Formula, Symmetry, Case, Functional, Remark, Result
an adlayer of C2H5 on Al/Cu-terminated θ-CuAl2(101), -, 1.41 nm² cell, rev-vdW-DF2, -, work function (4.3 per nm²) 3.95 eV; mean Bader charge per adsorbate (4.3 per nm²) -0.67 e; work function (5.0 per nm²) 4.04 eV; mean Bader charge per adsorbate (5.0 per nm²) -0.66 e; work function (6.4 per nm²) 4.04 eV; mean Bader charge per adsorbate (6.4 per nm²) -0.66 e
Q³ α-cristobalite SiO₂(101) surface (4.9 SiOH nm⁻²), -, "band of the O-H stretch of weakly hydrogen-bonded OH bonded to Hf and Si (one mode per cell) at the reacting site after the step O-HfCl3* + iPrOH → O-HfCl2(OiPr)* + HCl (earlier: HfCl4 binds at O-H and loses Cl as HCl), 1.6 nm² per periodic cell", r²SCAN+rVV10, such values missed their lab check in r2SCAN+rVV10; the product may have lower forms; rough for a hydrogen-bonded group, anharmonic wavenumber (Morse estimate) 3388 cm-1
TiB₂, "P6/mmm, no. 191", "AlB₂ structure, sheared on the (0001) plane in the [11̄00] direction, all other stresses zero", r²SCAN, -, strain energy (at 21% shear strain) 270.0 meV/atom; strain energy (at 24.5% shear strain) 350.8 meV/atom; strain energy (at 28% shear strain) 435.4 meV/atom; strain energy (at 31.5% shear strain) 522.1 meV/atom; strain energy (at 35% shear strain) 607.4 meV/atom
bare β-Ga2O3(010), -, "ordered monolayer of the carboxylic acid C5H10O2 (R-COOH → RCOO* + H*, R = butyl, H* on a surface anion), 2.91 molecules per nm², 2 per cell", rev-vdW-DF2, this kind of calculation missed its lab check; such tilts were far too large, mean tilt of the tails from the surface normal 84 degrees
the reaction NiCp2* + H* → Ni(Cp)* + CpH* on Ni(111), -, -, harmonic transition-state theory on optB88-vdW//rev-vdW-DF2, "the same calculation in rev-vdW-DF2 missed its lab check on barriers; the path may rise further; only an estimate, as no saddle converged", "log10 of the forward rate constant in s⁻¹ (200 °C, per site at unit coverages) 5.0; log10 of the forward rate constant in s⁻¹ (300 °C, per site at unit coverages) 6.2; log10 of the forward rate constant in s⁻¹ (400 °C, per site at unit coverages) 7.0; log10 of the backward rate constant in s⁻¹ (300 °C, per site at unit coverages) -3.3"
RhSi, Pnma, "free-standing 1.06 nm diameter [010] nanowire, 20 atoms per repeat, as Rh10Si10", PBEsol on rescaled r²SCAN geometries, functionals differ widely on its moments, largest atomic magnetic moment 0.00 μB
defect complex of an oxygen vacancy and an added sulfur atom near the a-SiO₂/a-InGaZnO₄ heterointerface, -, 1.3 Å from interface 1 on the amorphous InGaZnO₄ side, HSE06, one site in one model; the passivant doesn't stay bonded at the defect, "net spin moment (charge state +5) 1 μB; length of the S atom's shortest bond, to O (charge state +5) 1.507 Å; intrinsic atomic orbital (IAO) charge of the S atom (charge state +5) 1.27 e; largest Hirshfeld spin of one atom, on S (charge state +5) 0.56 μB"
β-Si₃N₄(0001) termination carrying 6.0 NH₂ + 6.0 NH per nm², -, "Sb atom (in C4H12N2Sb; bonded to 2 N, and to N of the surface) of the adsorbed product of the step N-H* + Sb(NMe2)3 → N-Sb(NMe2)2* + HNMe2, surface coverage 0.67 nm⁻²", r²SCAN on r²SCAN+rVV10 geometries, the product may have lower forms, Bader charge of Sb (ground state) 1.58 e
Si₂H₆* → 2 SiH₃* on Cp-precovered Mo(110) (2.3 Cp/nm²), -, slab cell with a surface area of 1.75 nm², harmonic transition-state theory on r²SCAN+rVV10//rev-vdW-DF2, "the same calculation in rev-vdW-DF2 missed its lab check on clean surfaces' barriers; an adsorbed state may be short-lived; it may split as it lands; the path may rise further; only an estimate, as no saddle converged", log10 of the forward rate constant in s⁻¹ (200 °C) 13.0; log10 of the forward rate constant in s⁻¹ (300 °C) 12.8; log10 of the forward rate constant in s⁻¹ (400 °C) 12.7
"acidic Si–O hydrolysis (cluster: SiF₃-OSi(OH)₃, model for: SiO₂, etchant: aq. H₃O⁺)", -, "with 4 extra explicit water molecules and 1 M etchant, via an associative route", ωB97M-V/C-PCM//B3LYP-D4, "this method missed its lab check; in ωB97M-V/SMD it lies below a neighboring minimum, so is no barrier from that side; probably too high, as the hydronium must stay beside the bond", "Gibbs energy of the second transition state relative to the separated reactants (H transfer, 25 °C) 52.0 kJ/mol"
"Si(100)(2×1)-Cl, one Cl atop each dimer atom", -, "etch step (*Si)2(*SiCl)SiCl + Cl(g) → (*Si)(*SiCl)SiCl2 + *Si• (Cl• breaking the Si-Si back bond; biaxially strained by +2%), 1.23 nm² slab cell", HSE06-D3(BJ)//r²SCAN+rVV10, this method missed its lab check on barriers; a barrierless path may exist; semilocal DFT tends to lower or remove radicals' barriers; the saddle may be that of another motion; without the halogen atom's spin-orbit coupling, transition-state energy (relative to the separated reactants) -0.19 eV
ScAl, "Pm3̄m, no. 221", Ag_Sc center, r²SCAN, not checked against measurements, solution energy (against bulk Ag and bulk Sc) 0.99 eV
monocation [Cu(C₂H₂N₃)(C₂H₃N₃)(H₂O)₃]⁺ in water solution, -, "square pyramidal, doublet, ligand bound by 2 ring N, protonated at ring N; ligand, in any protonation state: 1,2,4-triazole", ωB97M-V/SMD//B3LYP-D4 with no outer waters, -, HOMO energy -9.639 eV; LUMO energy (may be a diffuse state) -0.642 eV; continuum solvation energy -350.3 kJ/mol; dipole moment (about the center of mass) 16.66 D
MoP, "P6̄m2, no. 187", "interstitial F diffusion, along the [001] axis of maximum diffusivity", r²SCAN+rVV10 + harmonic transition-state theory on rescaled r²SCAN geometries and vibrations, not checked against measurements, log10 of the diffusivity in m²/s (100 °C) -41.2; log10 of the diffusivity in m²/s (400 °C) -25.3; log10 of the diffusivity in m²/s (800 °C) -17.9; activation energy of diffusion (Arrhenius slope at 400 °C) 2.65 eV; log10 of the diffusion prefactor D0 in m²/s (400 °C) -5.4
aqueous-phase H₃PO₄ attack cleaving the Ge–N linkage of the GeF₃-NHGe(OH)₃ cluster representing an oxidized germanium nitride surface, -, "with 3 extra explicit water molecules and 1 M etchant, via an associative route", ωB97M-V/SMD//B3LYP-D4, this method missed its lab check; the change with temperature is unreliable, "Gibbs energy barrier at 80 °C (largest rise from the reactants or any minimum reached first) 60.9 kJ/mol; log10 of the Eyring rate per bond in s⁻¹ (80 °C, 1 mol/L of etchant) 3.9; Gibbs energy barrier at 160 °C (largest rise from the reactants or any minimum reached first) 60.5 kJ/mol; log10 of the Eyring rate per bond in s⁻¹ (160 °C, 1 mol/L of etchant) 5.7"
gas-phase protolysis Ir(CH2CHCHCH2)Cp + HCl → Ir(CH2CHCHCH2)Cl + CpH, -, -, ωB97X-D3(BJ), -, "activation entropy at 298 K and 1 bar (from separated reactants, singlet path) -132.5 J/(mol K); zero-point contribution to the activation enthalpy (from separated reactants, singlet path) -4.9 kJ/mol"